When the neutral complex [RuO(SO4)(H2O)4] in water (octahedral, triplet, ligand bound by 1 sulfuryl O; ligand, in any protonation state: sulfate) is calculated with ωB97M-V/SMD//B3LYP-D4 with no outer waters, the Wiberg bond order from Ru to the ligand's sulfuryl O is 0.43, the Wiberg bond order from Ru to oxo is 1.65, the lowest Wiberg bond order from Ru to water is 0.21 and the highest Wiberg bond order from Ru to water is 0.36.